Simulation summary

crystal, symmetry, case, theory, remark, result
wurtzite GaN, P63mc, "Cr on Ga's site, charge +1, spin 1, about C3v symmetry, nucleus: Ga with 4 N at 1.94 to 1.95 Å, 5.52 Å from the atom with the most spin, mean of 3 alike", PBEsol on HSE06 geometries, "the sign means little, as η is near 1", quadrupole coupling eQVzz/h of ⁶⁹Ga 2.71 MHz
beta-gallium sesquioxide, C2/m, "Fe replacing Ga (Fe_{Ga}), charge +1, spin 2, on the Ga site with 6 O at a mean 2.00 Å, about C1 symmetry, nucleus: Ga with 4 O at 1.82 to 1.90 Å, 3.32 Å from the atom with the most spin", DD-PBE0 on HSE06 geometries, the ground state is unsure, quadrupole coupling eQVzz/h of ⁶⁹Ga 22.1 MHz; net spin on the atom (in its Voronoi cell) 0.005 electrons
InGaZnO4 (indium gallium zinc oxide), P2/m, "Al replacing Ga paired with an interstitial F atom (Al_{Ga}–F_{i}), Ga and Zn ordered in rows, charge 0, spin 1/2, about C1 symmetry, nucleus: Ga with 4 O at 1.83 to 1.87 Å, 1.83 Å from the atom with the most spin", r2SCAN on HSE06 geometries, -, quadrupole coupling eQVzz/h of ⁶⁹Ga -15.2 MHz; net spin on the atom (in its Voronoi cell) -0.009 electrons